compound & space group & case & method & electron drift velocity vd at E = 100 kV/cm [10⁷ cm/s] & average electron energy at 100 kV/cm [eV] & average electron velocity over the first 50 nm at 100 kV/cm [10⁷ cm/s] & Monte Carlo electron mobility along the field [cm²/(V s)] \\
\hline
delafossite InCuO2 & R-3m, no. 166 & bands: hse06, direction: fastest, kelvin: 300, field: 100, length: 50 & ensemble Monte Carlo (on r²SCAN's valleys corrected by HSE06) & 1.00 & 0.062 & 0.94 & 190 \\